Crystal; System; Method; Remark; Interaction energy (0.5 Å apart) [eV]; Interaction energy (0.6 Å apart) [eV]; Interaction energy (0.7 Å apart) [eV]; Interaction energy (0.8 Å apart) [eV]; Interaction energy (0.9 Å apart) [eV]; Interaction energy (1 Å apart) [eV]
F–Sb pair (neutral atoms, isolated); lowest-energy state found, with respect to the isolated atoms; scalar-relativistic PBE0; not checked against measurements; 914.2; 513.1; 305.3; 191.2; 122.2; 74.30